Crystal; Symmetry; System; Functional; Remark; Result
the aqueous cleavage of the Al-O bond of Al(OH)2(H2O)-OSi(OH)3 (a cluster model of a silicate of Al) by Cl⁻; -; 3 further explicit waters, etchant at 1 mol/L, a path on which the metal first binds the new group; ωB97M-V/SMD//B3LYP-D4; "this method missed its lab check; includes the metal's uptake of water; the metal may hold too few waters; forms with a further bridge, which can be much lower, were left out"; electronic energy of TS1 (Al–Cl bond formation and H transfer) relative to the separated reactants -30.7 kJ/mol
reaction Ti(N(CH3)2)2Cl2* → Ti(N(CH3)2)Cl2* + N(CH3)2* on Si-terminated C49-TiSi2(021) (axes a < c < b); -; -; RPBE//rev-vdW-DF2; the reactant is unbound in this method, so this means little; reaction barrier measured from the adsorbed reactant 0.41 eV
(111) face of bare nickel; -; ordered monolayer of the thiol C12H26S (R-SH → RS* + ½ H2, R = dodecyl), 3.85 molecules/nm², 1 per cell; rev-vdW-DF2; not checked against measurements; "reaction energy per molecule relative to the uncoated surface and gas-phase molecules (negative = favorable) -2.60 eV; monolayer formation energy per unit area from the uncoated surface and the gas (negative if favourable) -10.0 eV/nm²; Φ_bare 5.37 eV"
ZrN; Fm-3m; dissolved Fe, rich limits set by the pure elements or spontaneous vacancies, ignoring other compounds; RPBE on r2SCAN geometries; not checked against measurements; "activation energy for interstitial diffusion at equilibrium under Zr-rich conditions, referenced to the most stable site 3.67 eV; activation energy for interstitial diffusion at equilibrium under N-rich conditions, referenced to the most stable site 5.32 eV"